antiperovskite Ti3AlC, -1.2% biaxial strain in the (001) plane by PET-MAD-S 1.6 (machine-learned potential) → minimum optical phonon frequency ω_min at the Γ point (imaginary modes negative) 246.4 1/cm
In3NPAs in P3m1, at 1 GPa by HSEsol → density of states N(E) averaged over approximately EF ± 0.2 eV 0.080 states/eV per atom